Calculated properties

At the r2SCAN+rVV10 level, a surface Hf atom (bonded to 7 O; 1.8 Å below the adsorbate-free surface's top heavy atom) beside reacted EtCOOH (split into C3H5O2 (on Hf) and H (on O)) on hydroxylated (1̄11) surface of monoclinic HfO₂ with 2.3 terminal and 2.3 bridging OH groups per nm² (0.76 nm⁻² coverage) (remark: other products may be lower) shows a minimum Hf–O bond length of 2.05 angstrom and a longest Hf–O bond length of 2.28 angstrom.
At the ωB97M-V//ωB97X-D3(BJ) level, the gas-phase dissociation Ru(C2H4)(CO)2⁻ → Ru(C2H4)(CO)⁻ + CO (remark: not checked against measurements) shows a ΔE_diss(0 K) of 2.14 eV.